First-principles data

Q: What does r2SCAN give for Ir (fcc) sigma-7 (321)[-111] symmetric tilt grain boundary with Mg solute (solute coverage of one atom per 0.83 nm²) (remark: not checked against measurements)?
A: The solute segregation energy at the as-cleaved fracture surface, no redistribution to more stable sites, relative to a substitutional site in bulk Ir (negative means attraction to the surface) is -0.38 eV.